Calculated properties

When the Hf knock-on in HfO2 (monoclinic P2_1/c baddeleyite structure with a < b < c and β = 99°, CN = 7 (O), 192-atom cell, 0 K, knock-on direction [-0.6 -0.44 1], 25° off aiming at a bonded neighbour, line of flight 0.9 Å from the O atom 2.0 Å in front, one MD trajectory after a 17.2 eV recoil) is calculated with r2SCAN molecular dynamics, the number of vacant Hf sites left is 0.00, the number of vacant O sites left is 0.00, the number of atoms left out of place (interstitial, shifted or on another element's site) is 1, the number of atoms that took a like atom's site is 0.00 and the final distance of the struck atom from its site is 0.1 Å.